Calculated properties

We ran r2SCAN on HSE06 geometries on an Ir interstitial (Irᵢ) in β-Si₃N₄ in P6₃/m (charge -2, spin 1/2, about C3h symmetry, nucleus: Ir with 3 Si at 2.45 Å and 3 N at 2.57 Å, part of the defect and with the most spin) (remark: this charge is never the stable one) and found that its spin-up minus spin-down electron count in the atom's Voronoi cell is 0.363 electrons.
We ran PBEsol on HSE06 geometries on the vacancy–N complex (V(Ga)–N(P)) in zinc-blende GaP (charge -2, spin 1/2, about C1 symmetry, nucleus: Ga with 4 P at 2.37 to 2.41 Å, 5.58 Å from the atom with the most spin) and found that its spin-up minus spin-down electron count in the atom's Voronoi cell is 0.027 electrons.
We ran PBEsol on HSE06 geometries on a S-for-C substitution (S(C)) in 4H-SiC (4H polytype, charge +1, spin 1/2, on the hexagonal site of C, about Cs symmetry, nucleus: Si with 4 C at 1.87 to 1.89 Å, 3.12 Å from the atom with the most spin, mean of 2 alike) and found that its spin-up minus spin-down electron count in the atom's Voronoi cell is 0.016 electrons.
We ran DD-PBE0 on HSE06 geometries on Ti on Hf's site in HfO2 in Pca21 (charge -1, spin 1/2, about C1 symmetry, nucleus: Ti with 7 O at 2.03 to 2.39 Å, part of the defect and with the most spin) (remark: the electron may be partly the host's own) and found that its spin-up minus spin-down electron count in the atom's Voronoi cell is 0.906 electrons.
When an In-on-P antisite defect (In(P)) in ZB InP (charge 0, spin 1, about C3v symmetry, nucleus: P with 4 In at 2.55 to 2.56 Å, 8.37 Å from the atom with the most spin, mean of 6 alike) is calculated with DD-PBE0 on HSE06 geometries, the spin-up minus spin-down electron count in the atom's Voronoi cell is 0.018 electrons.
We ran r2SCAN on HSE06 geometries on a Mo-for-Sn substitution (Mo(Sn)) in rutile SnO₂ (charge 0, spin 1, about C2h symmetry, nucleus: Mo with 6 O at 2.01 to 2.06 Å, part of the defect and with the most spin) and found that its spin-up minus spin-down electron count in the atom's Voronoi cell is 1.588 electrons.
We ran DD-PBE0 on HSE06 geometries on the Si–N complex (Si(Hf)–N(O)) in HfSiO₄ in I4₁/amd (charge -2, spin 1/2, about C1 symmetry, nucleus: Hf with 7 O at 2.12 to 2.29 Å and 1 N at 2.15 Å, 3.05 Å from the atom with the most spin) and found that its spin-up minus spin-down electron count in the atom's Voronoi cell is 0.003 electrons.
When F on N's site next to Fe on Ga's site in wurtzite GaN in P63mc (charge +2, spin 5/2, about Cs symmetry, nucleus: Fe with 3 N at 1.91 to 1.92 Å and 1 F at 2.10 Å, part of the defect and with the most spin) is calculated with DD-PBE0 on HSE06 geometries, the spin-up minus spin-down electron count in the atom's Voronoi cell is 4.073 electrons.
We ran DD-PBE0 on HSE06 geometries on a Co-for-Hf substitution (Co(Hf)) in HfZrO₄ in Pc (polar orthorhombic phase, Hf and Zr in alternate (001) planes, charge -3, spin 1, about C1 symmetry, nucleus: Zr with 7 O at 1.97 to 2.29 Å, 3.15 Å from the atom with the most spin) and found that its spin-up minus spin-down electron count in the atom's Voronoi cell is -0.039 electrons.
When the Ta–C complex (Ta(Zr)–C(O)) in monoclinic ZrO₂ (charge 0, spin 1/2, on the O site with 4 Zr at a mean 2.21 Å, about C1 symmetry, nucleus: Zr with 6 O at 2.04 to 2.31 Å and 1 C at 2.25 Å, 2.25 Å from the atom with the most spin) is calculated with PBEsol on HSE06 geometries (remark: this charge is never the stable one), the spin-up minus spin-down electron count in the atom's Voronoi cell is 0.030 electrons.
When the Li–Au complex (Liᵢ–Au(Si)) in diamond cubic Si (charge +1, spin 3/2, about C3v symmetry, nucleus: Si with 4 Si at 2.35 to 2.36 Å, 5.86 Å from the atom with the most spin, mean of 3 alike) is calculated with PBEsol on HSE06 geometries (remark: the ground state is unsure), the spin-up minus spin-down electron count in the atom's Voronoi cell is 0.035 electrons.
When the Te–O complex (Te(As)–O(As)) in zinc-blende GaAs in F4̄3m (charge +1, spin 1/2, about C1 symmetry, nucleus: Ga with 1 O at 1.97 Å, 2 As at 2.44 to 2.48 Å and 1 Te at 2.74 Å, 3.84 Å from the atom with the most spin) is calculated with PBEsol on HSE06 geometries (remark: this charge is never the stable one), the spin-up minus spin-down electron count in the atom's Voronoi cell is 0.041 electrons.
When a Tc-for-Si substitution (Tc(Si)) in zinc-blende SiGe (an ordered alloy, charge 0, spin 1/2, about D2d symmetry, nucleus: Si with 4 Ge at 2.40 Å, 7.85 Å from the atom with the most spin, mean of 8 alike) is calculated with HSE, the spin-up minus spin-down electron count in the atom's Voronoi cell is -0.001 electrons and the PAW-sphere p spin population of the atom is -0.001 electrons.
We ran r2SCAN on HSE06 geometries on substitutional Mn (Mn(Ge)) in diamond-cubic Ge in Fd3̄m (at the measured lattice, charge -1, spin 2, about Cs symmetry, nucleus: Ge with 3 Ge at 2.43 to 2.44 Å and 1 Mn at 2.46 Å, 2.46 Å from the atom with the most spin) and found that its spin-up minus spin-down electron count in the atom's Voronoi cell is -0.006 electrons.
We ran r2SCAN on HSE06 geometries on the Y–Y complex (Y(La)–Y(La)) in hexagonal La₂O₃ in P3̄m1 (charge -1, spin 1/2, about C1 symmetry, nucleus: Y with 7 O at 2.22 to 2.95 Å, part of the defect, 5.26 Å from the atom with the most spin) (remark: the defect's images may have set the spin's place) and found that its spin-up minus spin-down electron count in the atom's Voronoi cell is 0.041 electrons.
We ran DD-PBE0 on HSE06 geometries on the Hf–Hf complex (Hf(Al)–Hf(Al)) in wurtzite AlN (charge -1, spin 1/2, about Cs symmetry, nucleus: Hf with 5 N at 2.04 to 2.93 Å, part of the defect and with the most spin, mean of 2 alike) and found that its spin-up minus spin-down electron count in the atom's Voronoi cell is 0.249 electrons.